Within DFT (LDA), neutral Te_{W} in WMoSe2Te2 (P3m1) (24-atom cell, chemical potentials of the pure elements) (remark: doubtful: it includes the strain energy of another functional's geometry) is found to have an energy of formation of 3.3 eV.